B2GP-PLYP-D3(BJ)//ωB97X-D3(BJ) gives the gas-phase dissociative ionization e⁻ + InMe2(SiMe3) → InMe2⁺ + SiMe3 + 2 e⁻ (remark: not checked against measurements) a 0 K thermochemical threshold energy of 8.44 eV.
B2GP-PLYP-D3(BJ)//ωB97X-D3(BJ) gives the gas-phase dissociative electron attachment e⁻ + AuCl(PMe3) → Au(PMe3)⁻ (as loosely held pieces) + Cl (remark: not checked against measurements) a 0 K thermochemical threshold energy of 3.51 eV.
B2GP-PLYP-D3(BJ)//ωB97X-D3(BJ) gives the gas-phase dissociative electron attachment e⁻ + PdCp(NH2) → PdCp⁻ (rearranged) + NH2 (remark: not checked against measurements) a 0 K thermochemical threshold energy of 0.93 eV.
B2GP-PLYP-D3(BJ)//ωB97X-D3(BJ) predicts that dissociative electron attachment to gas-phase TiCl3(NSi2H6) yielding TiCl2(NSi2H6)⁻ + Cl (remark: not checked against measurements) has a 0 K thermochemical threshold energy of 2.53 eV.
CCSD(T)//ωB97X-D3(BJ) gives the gas-phase ion-pair formation e⁻ + AlF(OH) → AlF⁺ + OH⁻ + e⁻ (remark: not checked against measurements) a 0 K thermochemical threshold energy of 11.18 eV.
B2GP-PLYP-D3(BJ)//ωB97X-D3(BJ) predicts that the gas-phase dissociative electron attachment e⁻ + BMe(NEt2) → B(NEt2) + CH3⁻ (remark: not checked against measurements) has a 0 K thermochemical threshold energy of 2.97 eV.
r²SCAN-D4//ωB97X-D3(BJ) gives the gas-phase dissociative electron attachment e⁻ + Si(NMe2)3(OMe) → Si(NMe2)3⁻ + OCH3 (remark: not checked against measurements) a 0 K thermochemical threshold energy of 3.93 eV.
B2GP-PLYP-D3(BJ)//ωB97X-D3(BJ) gives the gas-phase ion-pair formation e⁻ + GeH(OMe) → Ge(OMe)⁺ + H⁻ + e⁻ (remark: not checked against measurements) a 0 K thermochemical threshold energy of 8.72 eV.
B2GP-PLYP-D3(BJ)//ωB97X-D3(BJ) predicts that the gas-phase dissociative ionization e⁻ + InMe2F → InMeF⁺ + CH3 + 2 e⁻ (remark: not checked against measurements) has a 0 K thermochemical threshold energy of 9.77 eV.
B2GP-PLYP-D3(BJ)//ωB97X-D3(BJ) gives the gas-phase dissociative electron attachment e⁻ + Zn(dmae) → Zn + dmae⁻ (dmae: 2-dimethylaminoethoxo) (remark: not checked against measurements) a 0 K thermochemical threshold energy of 0.00 eV.
r²SCAN-D4//ωB97X-D3(BJ) predicts that the gas-phase dissociative electron attachment e⁻ + TeMeCl → TeMe⁻ + Cl (remark: not checked against measurements) has a 0 K thermochemical threshold energy of 1.02 eV.
ωB97M-V//ωB97X-D3(BJ) gives F⁻ production by DEA to gas-phase HfH2F with HfH2 as the neutral fragment (remark: not checked against measurements; a structure keeps a stray imaginary mode; spin-contaminated) a 0 K thermochemical threshold energy of 3.69 eV.
ωB97M-V//ωB97X-D3(BJ) gives dissociative electron attachment to gas-phase CoI3 yielding CoI2⁻ + I (remark: not checked against measurements; unsure, as CCSD(T) disagrees) a 0 K thermochemical threshold energy of -2.42 eV.
r²SCAN-D4//ωB97X-D3(BJ) predicts that F⁻ formation from gaseous FeF(CO)2 by electron-induced ion-pair dissociation, leaving Fe(CO)2⁺ (remark: not checked against measurements; a ground state's spin is unsure) has a 0 K thermochemical threshold energy of 8.61 eV.
r²SCAN-D4//ωB97X-D3(BJ) predicts that the gas-phase dissociative ionization e⁻ + SiF3(OPh) → SiF3 + OPh⁺ + 2 e⁻ (remark: not checked against measurements) has a 0 K thermochemical threshold energy of 13.03 eV.
ωB97M-V//ωB97X-D3(BJ) gives the formation of the I⁺/CN⁻ ion pair in electron collisions with free ICN molecules (parent molecule: cyanogen iodide) (remark: not checked against measurements) a 0 K thermochemical threshold energy of 9.62 eV.
r²SCAN-D4//ωB97X-D3(BJ) gives the gas-phase dissociative ionization e⁻ + WO(NMe2)2 → WO(NMe2)⁺ + NMe2 + 2 e⁻ (remark: not checked against measurements; a ground state's spin is unsure) a 0 K thermochemical threshold energy of 11.09 eV.
PBE0-D3(BJ)//ωB97X-D3(BJ) gives F⁻ production by DEA to gas-phase HfFCl2 with HfCl2 as the neutral fragment (remark: not checked against measurements) a 0 K thermochemical threshold energy of 3.54 eV.
ωB97M-V//ωB97X-D3(BJ) predicts that the ionizing collision of an electron with a free SiCl2BrI molecule producing SiCl2I + Br⁺ + 2e (remark: not checked against measurements) has a 0 K thermochemical threshold energy of 15.49 eV.
ωB97M-V//ωB97X-D3(BJ) gives the gas-phase dissociative electron attachment e⁻ + InMe3(thf) → InMe3⁻ + THF (thf: tetrahydrofuran) (remark: not checked against measurements) a 0 K thermochemical threshold energy of 0.40 eV.
r²SCAN-D4//ωB97X-D3(BJ) predicts that the gas-phase dissociative ionization e⁻ + Zr(NMe2)2(OH)2 → Zr(NMe2)2(OH) + OH⁺ + 2 e⁻ (remark: not checked against measurements) has a 0 K thermochemical threshold energy of 18.23 eV.
PBE0-D3(BJ)//ωB97X-D3(BJ) predicts that the gas-phase dissociative electron attachment e⁻ + Rh(MeCp)(CO) → Rh(CO)⁻ + MeCp (remark: not checked against measurements; a ground state's spin is unsure) has a 0 K thermochemical threshold energy of 1.72 eV.
PBE0-D3(BJ)//ωB97X-D3(BJ) gives the gas-phase dissociative ionization e⁻ + SiI(NMe2)2 → Si(NMe2)2 + I⁺ + 2 e⁻ (remark: not checked against measurements) a 0 K thermochemical threshold energy of 12.09 eV.
PBE0-D3(BJ)//ωB97X-D3(BJ) gives the gas-phase dissociative electron attachment e⁻ + ZnH(SMe) → Zn(SMe) + H⁻ (remark: not checked against measurements) a 0 K thermochemical threshold energy of 2.57 eV.